1. ScYSi$_{2}$O$_{7}$ [C2, no. 5]: r2SCAN (remark: doubtful) directionally averaged hole effective mass (harmonic mean) 2.329 mₑ
2. In$_{2}$GaAlO$_{6}$ [R3, no. 146]: PBE directionally averaged hole effective mass (harmonic mean) 1.931 mₑ